## gaseous SeI4, name: selenium tetraiodide
G0W0@ωB97X-D3(BJ)//ωB97X-D3(BJ) results
binding energy of occupied level 1 (counted from the highest, with levels of like energy grouped): 8.6 eV
binding energy of occupied level 2 (counted from the highest, with levels of like energy grouped): 9.0 eV
binding energy of occupied level 3 (counted from the highest, with levels of like energy grouped): 9.2 eV
binding energy of occupied level 4 (counted from the highest, with levels of like energy grouped): 10.6 eV
binding energy of occupied level 5 (counted from the highest, with levels of like energy grouped): 11.1 eV
binding energy of occupied level 6 (counted from the highest, with levels of like energy grouped): 11.2 eV

## Ti2CN (I41/amd), V_C–O complex, CN = 6 (Ti) around O, one N moved to an C site, incl. vacancy formation, μ(O) from H2O with H2 released, μ(C) from pure C
DFT-r2SCAN results
remark: not checked against measurements
solution energy (without zero-point energy): -1.18 eV
solution energy (with zero-point energy): -1.41 eV

## Cu3Al (Pmmn), freestanding 0.45 nm (001) film, with b longer than a, 4 atomic layers, Al/Cu-terminated top and bottom, cleaved 0.77 Å above the next Cu layer, 300 K, current flowing along [100]
DFT-r2SCAN results
remark: not checked against measurements
ballistic conductance per width (Fermi level shifted by -0.2 eV): 6.30 G₀/nm
ballistic conductance per width (Fermi level shifted by -0.1 eV): 6.72 G₀/nm
ballistic conductance per width (Fermi level shifted by +0.1 eV): 7.03 G₀/nm
ballistic conductance per width (Fermi level shifted by +0.2 eV): 7.02 G₀/nm

## [Sn(C6H4O2)2]²⁻ dianion in the aqueous phase, distorted seesaw, singlet, ligand bound by 4 phenolic O; ligand, in any protonation state: catecholate
ωB97M-V/SMD//B3LYP-D4 with no outer waters results
intrinsic atomic orbital charge on Sn: 0.95 e
mean intrinsic atomic orbital charge per catecholate ligand: -1.48 e

## zirconium diboride (P6/mmm), Sc dissolved, rich limits from the elemental reference phases or the onset of spontaneous vacancy formation, neglecting secondary compound phases
DFT-r2SCAN results
remark: this method missed its lab check; may not be converged with the cell's size; this route is in doubt
equilibrium activation energy of diffusion by Zr vacancies, from its most stable site (Zr-rich): 11.30 eV
equilibrium activation energy of diffusion by Zr vacancies, from its most stable site (B-rich): 8.10 eV

## adsorbed CH3 on Al-terminated Al3Ti(110) carrying 10.7 pre-adsorbed C per nm², slab cell with a surface area of 1.4 nm²
RPBE//rev-vdW-DF2 results
remark: the same calculation in rev-vdW-DF2 missed its lab check on clean surfaces; the surface itself rearranges; the layer rearranges into a lower form than its reference; the layer has a lower arrangement that the search missed; may include a further rebuilding of the surface
adsorption energy (negative if bound): -2.65 eV
change in adsorption energy from the clean surface (positive if weaker): -1.04 eV

## cobalt monosilicide (P213), bromine interstitial migration, path involves Co kick-out, forming Br_Co
RPBE + harmonic transition-state theory on rescaled r2SCAN geometries and vibrations results
remark: not checked against measurements; the small cell strains the interstitial, raising its energy; the small cell strains the saddle, raising its energy; one saddle of the network is mostly a move of host atoms, with an assumed prefactor; an unconverged hop may be higher; most of the impurity would be trapped at vacancies, so a measured diffusivity would be lower
log10 of the diffusivity in m²/s (100 °C): -20.1
log10 of the diffusivity in m²/s (400 °C): -14.4
log10 of the diffusivity in m²/s (800 °C): -11.8
activation energy of diffusion (Arrhenius slope at 400 °C): 0.94 eV
log10 of the diffusion prefactor D0 in m²/s (400 °C): -7.4

## a shorted capacitor of wurtzite Al0.67Sc0.33N (0001) between Ti-ended TiN(111) electrodes, 8 cation planes thick, ordered alloy with zigzag chains of the rarer cation, rock-salt TiN strained to fit the film, single domain, with Y in place of all the outermost cations at its top interface, polarized away from the top interface, at the interface that the polarization points toward
r2SCAN+rVV10 results
remark: not checked against measurements; the electrode is strained by up to 5.6%
distance from the film's outermost cations to the electrode's first plane: 2.61 Å
buckling of the electrode's first plane: 0.20 Å
Bader charge of the nearer half of the electrode: -0.10 e/nm²
mean Bader charge of the film's outermost N: -2.23 e
greatest height of the film's N beyond its outermost cations: -0.54 Å

## the reaction SiH2Cl2* → SiH2Cl* + Cl* on Si-terminated NbSi2(10-12) precovered with 16.3 F per nm², 1.53 nm² cell
rev-vdW-DF2 results
remark: this method missed its lab check on clean surfaces' barriers; the layer has a lower arrangement that the search missed; the barrier may be far too high, as the path may not begin at the reactant's lowest pose; the surface itself rearranges; counts from the reactant's rearranged layer; the top may be too high, as its layer is in a higher form than the reactant's; may include a further rebuilding of the surface; it binds differently on the clean surface
energy of the transition state less that on the clean surface, both relative to the gas: 5.80 eV

## gallium antimonide, V_Sb, net charge -1 e
DFT-r2SCAN results
remark: such values missed their lab check, which had only other elements; metastable, as the same atoms form a lower defect; one k-point can split like atoms by about 0.3 eV
initial-state Ga 2p binding-energy shift from the perfect crystal (mean over 2 atoms 2.1 Å from the defect's centre, the lower in value of 2 sorts there): 0.14 eV
initial-state Ga 2p binding-energy shift from the perfect crystal (one atom 2.1 Å from the defect's centre, the higher in value of 2 sorts there): 0.24 eV
initial-state Ga 2p binding-energy shift from the perfect crystal (one atom 2.2 Å from the defect's centre): 0.06 eV
initial-state Sb 3d binding-energy shift from the perfect crystal (mean over 2 atoms 4.0 Å from the defect's centre, the lower in value of 2 sorts there): -0.21 eV
initial-state Sb 3d binding-energy shift from the perfect crystal (mean over 2 atoms 4.0 Å from the defect's centre, the higher in value of 2 sorts there): -0.18 eV
initial-state Sb 3d binding-energy shift from the perfect crystal (mean over 6 atoms 4.3 Å from the defect's centre, the lower in value of 2 sorts there): -0.28 eV

## amorphous HfO2 on amorphous Al2O3, O atom (bonded to 3 Al at 1.79 to 2.19 Å and 1 Hf at 2.34 Å; 2.4 Å from the defect's centre; 1.5 Å into the amorphous Al2O3 from the interface) at an O vacancy (charge +2; 0.3 Å into the amorphous Al2O3 from the interface) in a stack
HSE06 ΔSCF results
remark: atoms' shifts narrowly missed their lab check; one small model of the interface; includes a wider rearrangement of the stack; atoms move off their sites; the defect has rebonded away from its first site
core-level O 1s binding-energy shift (relative to the mean line inside the amorphous Al2O3 without the defect): 0.82 eV

## an O vacancy near the interface of HfSiO4 on Si(001), 5.6 Å into the amorphous HfSiO4 from interface 1, the upper (001) face of Si against HfSiO4, at a site bonded to 1 Hf + 1 Si
HISS results
remark: one site in one model; one charge is only metastable; the same calculation in HSE06 missed its lab check
transition level above valence band of Si (+1/0): -0.09 eV

## osmium monosilicide (Pm-3m), freestanding 0.73 nm (100) film, 5 atomic layers thick, Si-terminated top and bottom, current in the [011] direction at 300 K
RPBE on rescaled r2SCAN geometries results
remark: not checked against measurements; a lower magnetic state may have been missed; functionals differ widely on its moments
ballistic conductance per width: 9.05 G₀/nm
ballistic conductance per cross-sectional area: 0.944 ×10¹⁵ S/m²
ratio to the bulk's ballistic conductance per area: 1.97
ratio to the bulk's conductivity (at the same constant relaxation time): 0.700

## amorphous phase of In-Ga-Zn-O with 2:1:1 cation stoichiometry, H that isn't a hydroxyl's at an O vacancy holding one H (charge 0; with one electron trapped on metals)
HSE06 on r2SCAN geometries results
remark: not checked against measurements; a learned potential made the glass; such forms are almost never the stable ones; some sites may ionize in a larger cell; some sites ionize in HSE06; some sites have a separate and much higher structure than the next lower charge's
isotropic ¹H hyperfine coupling (mean over 12 sites): 82 MHz
isotropic ¹H hyperfine coupling (lowest of 12 sites): 6.0 MHz
isotropic ¹H hyperfine coupling (highest of 12 sites): 217 MHz
scatter (1σ) of the isotropic ¹H hyperfine coupling (over 12 sites): 75 MHz

## IrO(chd) adsorbed on Ir(100), chd: 1,3-cyclohexadiene
r2SCAN+rVV10//rev-vdW-DF2 results
remark: the same calculation in rev-vdW-DF2 missed its lab check
formation energy (against Ir(s), CH4(g), H2O(g) and H2(g)): 5.51 eV

## homonuclear pair of neutral lutetium atoms in isolation, lowest-lying state found, measured from the free-atom dissociation limit
scalar-relativistic Hartree-Fock results
remark: not checked against measurements
interaction energy (2.6 Å apart): -0.135 eV

## GaN (P63mc), As on N's site at the perfect basal screw dislocation, Burgers vector 1/3⟨11-20⟩, line along ⟨11-20⟩, core structure: shuffle set, in the middle of a six-membered ring, one defect per 12.7 Å of line
DFT-r2SCAN results
remark: not checked against measurements
transition level above the bulk valence band (+2/0, at the core): 0.68 eV
transition level above the bulk valence band (+1/0, in the bulk): 0.07 eV

## the reaction CH2CH2NCH2* → CH2CHNCH2* + H* on Al-terminated Ni2Al3(10-11)
harmonic transition-state theory on optB88-vdW//rev-vdW-DF2 results
remark: the same calculation in rev-vdW-DF2 missed its lab check on barriers
log10 of the forward rate constant in s⁻¹ (200 °C): 9.9
log10 of the forward rate constant in s⁻¹ (300 °C): 10.4
log10 of the forward rate constant in s⁻¹ (400 °C): 10.8
log10 of the backward rate constant in s⁻¹ (300 °C, per site at unit coverages): 6.3

## a-Ga-Zn-O (cation ratio Ga:Zn = 5:1), O atom (bonded to 1 Ga and 2 Zn; to 2 Ga and 1 Zn without the defect; 3.75 Å from the defect) at an O vacancy (charge +2; the missing O was bonded to 2 Ga and 1 Zn; nearest metals Ga at 2.1 Å, Ga at 2.5 Å, Zn at 2.6 Å, Ga at 2.9 Å and Ga at 3.3 Å)
DFT-r2SCAN results
remark: such values missed their lab check; a learned potential made the glass; includes a lasting rearrangement of the glass; the sign means little, as η is near 1
quadrupole coupling C_Q of ¹⁷O: 4.49 MHz
field-gradient asymmetry η: 0.94

## HCHO* → HCO* + H* on Rh(111) at a MeCp precoverage of 1.9 nm⁻², slab cell with a surface area of 1.57 nm²
optB88-vdW//rev-vdW-DF2 results
remark: the same calculation in rev-vdW-DF2 missed its lab check on clean surfaces' barriers; any barrier to entering the layer is left out
energy of the transition state relative to the gas-phase reactant: -0.95 eV

## near-interfacial As vacancy in the Al2O3/InAs(001) heterostructure (In-terminated substrate), 2.0 Å into the InAs from interface 1, the upper cation-terminated (001) face of InAs against Al2O3, at a site bonded to 4 In, Fermi level at the VBM of InAs, against grey As
DFT-HSE06 results
remark: one site in one model; includes a wider rearrangement of the stack; the defect moves or rebonds away from this site; not converged with the cell's size; not checked against measurements
formation energy (charge +3): 0.34 eV
formation energy (charge +2): 0.73 eV

## clean CoSi2(111) surface with Si–Co–Si trilayer termination, surface Co atom (bonded to 7 Si, and to Mo of the adsorbate; 0.8 Å below the adsorbate-free surface's top heavy atom) beside intact adsorbed MoOCl4, coverage 0.91 × 10¹⁴ cm⁻²
r2SCAN on r2SCAN+rVV10 geometries results
remark: partly dissociated, with a bond stretched by over 18%; at best metastable, as a reacted form is lower
Bader charge of Co (ground state): -1.24 e
Bader charge of Co (with the core hole, counting its charge): -0.92 e

## gas-phase silylation reaction BBr3 + SiH2Cl2 → BBr2SiHCl2 + HBr
transition-state theory with Eckart tunneling on PBE0-D3(BJ)//ωB97X-D3(BJ) results
remark: not checked against measurements
log10 of the rate constant in cm³ molecule⁻¹ s⁻¹ (100 °C, high-pressure limit): -32.3
log10 of the rate constant in cm³ molecule⁻¹ s⁻¹ (200 °C, high-pressure limit): -28.6
log10 of the rate constant in cm³ molecule⁻¹ s⁻¹ (300 °C, high-pressure limit): -26.2
log10 of the rate constant in cm³ molecule⁻¹ s⁻¹ (400 °C, high-pressure limit): -24.4

## reaction SiH3Cl* → SiH3* + Cl* on Si-terminated MnP-type RhSi(011) (axes b < a < c) precovered with 8.8 Cl per nm², slab cell with a surface area of 1.58 nm²
harmonic transition-state theory on RPBE//rev-vdW-DF2 results
remark: the reactant is unbound in this method, so this means little
log10 of the forward rate constant in s⁻¹ (200 °C): -16.1
log10 of the forward rate constant in s⁻¹ (300 °C): -11.2
log10 of the forward rate constant in s⁻¹ (400 °C): -7.8

## WSi2 (I4/mmm), Be migration by the vacancy mechanism, on Si's site, paired with a vacancy of Si
DFT-r2SCAN results
remark: not checked against measurements; activation energies built on it missed their lab check
migration barrier (within the (001) plane): 0.68 eV
upper bound on the migration barrier (in all three dimensions): 1.57 eV
top of the highest hop in which the guest moves (above the lowest guest-vacancy pair): 0.68 eV

## OH-terminated α-Al2O3(0001) with 15.3 bridging OH nm⁻², band of the O-H stretch of hydrogen-bonded OH bonded to two Al (the higher in wavenumber of 2 such; one mode per cell) at the reacting site before the step O-SiMe3* + AlMe3 → O-AlMe2* + SiMe4 (earlier: SiMe3(NMe2) binds at O-H and loses NMe2 as HNMe2), 1.4 nm² per periodic cell
rev-vdW-DF2 results
remark: such values missed their lab check in r2SCAN+rVV10
harmonic wavenumber: 3725 cm-1

## a-In-Ga-O (cation ratio In:Ga = 1:2), O atom (bonded to 1 In and 2 Ga; 2.98 Å from the defect) at interstitial H (charge -1; as H on metal; nearest metals Ga at 1.7 Å, Ga at 1.9 Å, In at 3.3 Å, Ga at 3.4 Å and Ga at 3.4 Å)
DFT-r2SCAN results
remark: not checked against measurements; a learned potential made the glass; usually not the lowest form at this charge; without the cell's charged background, about 0.2 eV higher per unit of positive charge; with the core hole its sign may differ
initial-state O 1s binding-energy shift (relative to its element's mean in the defect-free film): -0.56 eV
initial-state O 1s binding-energy shift (relative to the same atom without the defect): -0.07 eV

## rearranged form of bare β-Si3N4(0001), recoil ejection of Si from the surface, kick 50° from the outward normal at a random open azimuth to the Si atom, which has 3 Si-N bonds to the surface and lies 0.66 Å below the highest atom, 1.50 nm² cell at 0 K, one trajectory after a recoil of 22.33 eV, the departing fragment being the kicked atoms with any ligands that hung on them, less any that have broken away
r2SCAN molecular dynamics results
kinetic energy of the departing fragment along the normal (at 60.52 fs): 2.83 eV
kinetic energy of the departing fragment along the normal (at 71.24 fs): 1.84 eV
kinetic energy of the departing fragment along the normal (at 99.06 fs): 1.55 eV

## ruthenium (P63/mmc), randomly distributed Cu_Ru substitutional defects, c = 3.1/100 per lattice site
DFT-PBEsol results
shortest distance from Cu to the nearest Cu: 2.60 Å
shortest distance from Cu to the nearest Ru: 2.61 Å
shortest distance from Ru to the nearest Ru: 2.58 Å

## amorphous phase of In-Ga-Zn-O with 1:2:1 cation stoichiometry, O atom (bonded to 3 In; to 3 In and 1 Zn without the defect; 3.47 Å from the defect) at an O vacancy holding two H (charge +2; as one H on metal and a hydroxyl; the missing O was bonded to 2 Ga and 1 Zn; nearest metals Ga at 1.7 Å, Zn at 2.1 Å, Ga at 2.9 Å, Ga at 3.1 Å and Zn at 3.3 Å)
DFT-r2SCAN results
remark: such values missed their lab check; a learned potential made the glass; includes a lasting rearrangement of the glass
quadrupole coupling C_Q of ¹⁷O: 3.86 MHz
field-gradient asymmetry η: 0.44

## 4H-silicon carbide, interstitial fluorine atom neighboring a vanadium substitutional on silicon, 4H polytype, charge 0, on the Si site with 4 C at 1.89 to 1.90 Å, atom: V with 1 F at 1.90 Å and 4 C at 1.94 to 1.99 Å, part of the defect
HSE06 ΔSCF on r2SCAN geometries results
remark: such values missed their lab check, which had only other elements
core-level V 2p binding-energy shift (relative to vanadium (V, which isn't a vacancy) on Si's site at charge +1): -0.29 eV

## amorphous phase of InGaZnO4, reaction Zn-O + H2S → Zn-SH + H-O of one molecule with one Zn-O bond, at one 2.06 Å bond picked as typical, with the attacked Zn bonded to 5 O, and the leaving O to 1 Ga, 1 Zn and 2 In at angles of 95°, 104° and 125° to the bond
PBE0-D3(BJ) on r2SCAN+rVV10 geometries results
remark: a learned potential made the glass
calculated gap of the cell at Γ (before the molecule comes): 3.24 eV